With r²SCAN+rVV10, we obtain for the reaction Ru(tmm)(CO)3 → Ru(tmm)(CO)2* + CO (Ru(tmm)(CO)3 = tricarbonyl(trimethylenemethane)ruthenium) at a full inhibitor layer of butanethiol (bound by BuSH + F* → C4H9S* + HF; 4.2 per nm²) on a-HfO2 (F coverage: 6.7 nm⁻²) (1.19 nm² supercell) (remark: a surface atom is drawn up, over an unknown barrier; an unconfirmed saddle; one patch of a glass that a learned potential made; the slab has a lower form) a partial charge of the reacting F atom at the transition state from Bader analysis of -0.75 e, a partial charge of the reacting Ru atom at the transition state from Bader analysis of 0.87 e and a partial charge of the reacting C atom at the transition state from Bader analysis of 1.17 e.
With optB88-vdW//r²SCAN+rVV10, we obtain for the reaction O-H* + MoO2Cl2 → O-MoO2Cl* + HCl at a full inhibitor layer of phenylphosphonic acid (bound by PhPO3H2 + OH* → PC6H6O3* + H2O; 3.4 per nm²) on amorphous SiO2 surface bearing 4.1 OH groups per nm² (1.45 nm² supercell) (remark: not checked against measurements; a higher saddle may lie on the way; a surface atom is drawn up, over an unknown barrier; an unconfirmed saddle; one patch of a glass that a learned potential made; the slab has a lower form) a transition-state energy relative to the separated reactants of 1.21 eV and a transition-state energy relative to the adsorbed state of 2.37 eV.
With transition-state theory on rev-vdW-DF2//r²SCAN+rVV10, we obtain for the reaction MoO2Br2 → MoO2Br* + Br* at a full inhibitor layer of acetylacetone (enol) (bound by Hacac → C5H7O2* + ½ H2; 3.4 per nm²), less one molecule per cell, on bare (100) face of TiN (supercell area 1.78 nm², p_gas = 10 Pa) (remark: not checked against measurements; from a constrained structure, not a true saddle; the top may be a constrained point on the way into the layer; with estimated vibrations) a log10(k_rev/s⁻¹) at 400 °C of -12.1 and a log10 of the reaction probability at 400 °C of -1.7.
Calculations on the reaction Hf(NMe2)4 → C8H23HfN4* + H* (by C-H scission; Hf(NMe2)4 = tetrakis(dimethylamido)hafnium) at a full inhibitor layer of pentanenitrile (bound by BuCN → C5H8N* + ½ H2; 2.7 per nm²) on bare W(110) (1.48 nm² cell) with r²SCAN+rVV10 (remark: not checked against measurements) yield a transition-state energy relative to the separated reactants of 0.22 eV, a transition-state energy relative to the adsorbed state of 1.13 eV and a transition-state destabilization by the inhibitor (positive if raised), inhibited minus uninhibited surface at their respective best sites of 3.83 eV.
With r²SCAN+rVV10, we obtain for the reaction Ru(EtCp)2 → C14H17Ru* + H* (by C-H scission; Ru(EtCp)2 = bis(ethylcyclopentadienyl)ruthenium) at a full inhibitor layer of (dimethylamino)dimethyl(3,3,3-trifluoropropyl)silane (bound by SiMe2(C2H4CF3)(NMe2) → SiC7H15NF3* + ½ H2; 1.9 per nm²) on pristine Ru(0001) (1.57 nm² supercell) (remark: an unconfirmed saddle; may include the layer's own decomposition; other bonds change too; the inhibitors move aside, over an unknown barrier) a reacting C–H bond distance at the saddle point of 1.53 Å.
With optB88-vdW//r²SCAN+rVV10, we obtain for the reaction Ru(tmm)(CO)3 → Ru(CO)3* + tmm* (Ru(tmm)(CO)3 = tricarbonyl(trimethylenemethane)ruthenium) on bare Cu(110) (1.08 nm² cell) (remark: r2SCAN+rVV10 missed its lab check on barriers; a higher saddle may lie on the way; crowded by its periodic images; the adsorbed molecule has a nearly broken bond) a transition-state energy relative to the adsorbed state of 0.30 eV.
With rev-vdW-DF2//r²SCAN+rVV10, we obtain for H2 adsorbed on a full inhibitor layer of trimethoxy(phenyl)silane (bound by SiPh(OMe)3 + H* → SiC8H11O2* + CH4O; 1.8 per nm²) on amorphous Al2O3 surface bearing 7.2 OH groups per nm² (1.11 nm² supercell) (remark: r2SCAN+rVV10 missed its lab check on layers' densities and losses; one patch of a glass that a learned potential made; the slab has a lower form) a molecular adsorption energy (negative if bound) of -0.08 eV.
With r²SCAN+rVV10, we obtain for the reaction N-H* + Hf(NMe2)4 → N-Hf(NMe2)3* + HNMe2 (Hf(NMe2)4 = tetrakis(dimethylamido)hafnium) on β-Si3N4(0001) with a mixed termination of Si-H at 6.0 nm⁻² and NH at 6.0 nm⁻² (1.50 nm² supercell) (remark: not checked against measurements; the gaseous product is hardly bound there) a ΔE_rxn (separated reactants → adsorbed products) of -0.01 eV.
With optB88-vdW//r²SCAN+rVV10, we obtain for the reaction RuCp2 → Ru(C5H5)* + C5H5* (RuCp2 = bis(cyclopentadienyl)ruthenium) on a-MoO3 with 4.1 OH/nm² (Mo native oxide model) (1.46 nm² supercell) (remark: not checked against measurements; one patch of a glass that a learned potential made) a ΔE_rxn (separated reactants → adsorbed products) of 1.23 eV.
Calculations on MoCl5 adsorbed on a full inhibitor layer of butylphosphonic acid (bound by BuPO3H2 → PC4H10O3* + ½ H2; 4.8 per nm²), less one molecule per cell, on pristine Pt(111) (1.67 nm² supercell) with optB88-vdW//r²SCAN+rVV10 (remark: not checked against measurements; the reference layer relaxed to a lower form) yield a molecular adsorption energy (negative if bound) of -1.69 eV.
Calculations on the reaction [C6H5N]H* + MoO2Cl2 → [C6H5N]MoOCl2(OH)* at a full inhibitor layer of aniline (bound by aniline + OH* → C6H6N* + H2O; 3.6 per nm²) on w-CoO(0001) with a bridging OH density of 5.7 × 10¹⁴ cm⁻² (Co native oxide model) (1.40 nm² supercell) with HSE06-D3(BJ)//r²SCAN+rVV10 (remark: not checked against measurements; an unconfirmed saddle; its electronic state is in doubt) yield a transition-state energy relative to the separated reactants of 0.53 eV and a transition-state energy relative to the adsorbed state of 2.47 eV.